Simulation summary

| Crystal | Space group | Method | Result | experimental value |
|---|---|---|---|---|
| tetragonal BaLa$_2$Se$_4$ | I$\bar{4}$2d | r2SCAN and r2SCAN+rVV10 | high-frequency dielectric constant ε$_∞$ 7.45; ionic part of the relative permittivity 12.0; refraction index 2.73; refractive index anisotropy (Δn) 0.041; below-bandgap Fresnel reflectance 0.215; electronic contribution to the polarizability 32.3 Å³ per formula unit | - |
| monoclinic CaGa$_2$GeO$_6$ | C2/c | DFT-HSE06 | high-frequency dielectric constant ε$_∞$ 3.05; refraction index 1.75; refractive index anisotropy (Δn) 0.032; below-bandgap Fresnel reflectance 0.074; electronic contribution to the polarizability 12.6 Å³ per formula unit | - |
| orthorhombic Ca$_2$HfO$_4$ | Pbca | DFT-HSE06 | high-frequency dielectric constant ε$_∞$ 3.52; refraction index 1.88; refractive index anisotropy (Δn) 0.014; below-bandgap Fresnel reflectance 0.093; electronic contribution to the polarizability 10.5 Å³ per formula unit | - |
| Ce(HCO2)3 | R3m | r2SCAN+U and HSE06 | high-frequency dielectric constant ε$_∞$ 2.86; ionic part of the relative permittivity 4.75; refraction index 1.69; refractive index anisotropy (Δn) 0.015; below-bandgap Fresnel reflectance 0.066; electronic contribution to the polarizability 12.4 Å³ per formula unit | - |
| orthorhombic SrCuScTeS$_2$ | Cmcm | DFT-r2SCAN | high-frequency dielectric constant ε$_∞$ 7.37; ionic part of the relative permittivity 11.0; refraction index 2.71; refractive index anisotropy (Δn) 0.491; below-bandgap Fresnel reflectance 0.213; electronic contribution to the polarizability 23.3 Å³ per formula unit | - |
| monazite lanthanum chromate(V) | - | r2SCAN+U and HSE06 | high-frequency dielectric constant ε$_∞$ 4.24; ionic part of the relative permittivity 12.4; refraction index 2.06; refractive index anisotropy (Δn) 0.136; below-bandgap Fresnel reflectance 0.120; electronic contribution to the polarizability 10.2 Å³ per formula unit | - |
| monoclinic CrPSeS$_3$ | C2/m | r2SCAN+rVV10 and PBEsol+U | high-frequency dielectric constant ε$_∞$ 7.86; ionic part of the relative permittivity 1.72; refraction index 2.80; refractive index anisotropy (Δn) 0.866; below-bandgap Fresnel reflectance 0.225; electronic contribution to the polarizability 21.3 Å³ per formula unit | - |
| hexagonal RbSr(CO$_3$)F | P$\bar{6}$m2 | DFT-HSE06 | high-frequency dielectric constant ε$_∞$ 2.26; refraction index 1.50; refractive index anisotropy (Δn) 0.101; below-bandgap Fresnel reflectance 0.041; electronic contribution to the polarizability 8.22 Å³ per formula unit | - |
| cubic Li$_2$ZnGe | F$\bar{4}$3m | DFT-r2SCAN | high-frequency dielectric constant ε$_∞$ 21.7; ionic part of the relative permittivity 10.2; refraction index 4.66; refractive index anisotropy (Δn) 0.000; below-bandgap Fresnel reflectance 0.418; electronic contribution to the polarizability 11.8 Å³ per formula unit | - |
| orthorhombic Li(NH$_3$)I | Cmc2$_1$ | r2SCAN and r2SCAN+rVV10 | high-frequency dielectric constant ε$_∞$ 2.78; refraction index 1.67; refractive index anisotropy (Δn) 0.047; below-bandgap Fresnel reflectance 0.063; electronic contribution to the polarizability 8.43 Å³ per formula unit; highest polar longitudinal optical phonon frequency 3530 cm-1 | - |
| AuS | C2/m | r2SCAN and r2SCAN+rVV10 | high-frequency dielectric constant ε$_∞$ 11.0; ionic part of the relative permittivity 0.64; refraction index 3.32; refractive index anisotropy (Δn) 1.240; below-bandgap Fresnel reflectance 0.289; electronic contribution to the polarizability 7.92 Å³ per formula unit | - |
| orthorhombic In$_3$AsSe$_2$S | Pmn2$_1$ | r2SCAN and r2SCAN+rVV10 | high-frequency dielectric constant ε$_∞$ 7.51; ionic part of the relative permittivity 4.86; refraction index 2.74; refractive index anisotropy (Δn) 0.071; below-bandgap Fresnel reflectance 0.217; electronic contribution to the polarizability 32.5 Å³ per formula unit | - |
| triclinic AgC$_2$S$_2$O$_6$F$_6$ | P$\bar{1}$ | r2SCAN+rVV10 and HSE06 | high-frequency dielectric constant ε$_∞$ 2.60; ionic part of the relative permittivity 1.49; refraction index 1.61; refractive index anisotropy (Δn) 0.279; below-bandgap Fresnel reflectance 0.055; electronic contribution to the polarizability 18.5 Å³ per formula unit | - |
| monoclinic CaZrSi$_2$O$_7$ | C2 | DFT-HSE06 | high-frequency dielectric constant ε$_∞$ 3.05; refraction index 1.75; refractive index anisotropy (Δn) 0.041; below-bandgap Fresnel reflectance 0.074; electronic contribution to the polarizability 13.2 Å³ per formula unit | refractive index = 1.736 (gittinsite, at 589 nm) |
| rhombohedral Mg$_2$FeRuO$_6$ | R3 | r2SCAN+U and HSE06 | high-frequency dielectric constant ε$_∞$ 5.92; ionic part of the relative permittivity 13.8; refraction index 2.43; refractive index anisotropy (Δn) 0.001; below-bandgap Fresnel reflectance 0.174; electronic contribution to the polarizability 15.2 Å³ per formula unit | - |
| LuP₃O₉ | Cc | DFT-r2SCAN | high-frequency dielectric constant ε$_∞$ 2.47; ionic part of the relative permittivity 3.15; refraction index 1.57; refractive index anisotropy (Δn) 0.022; below-bandgap Fresnel reflectance 0.050; electronic contribution to the polarizability 14.6 Å³ per formula unit | - |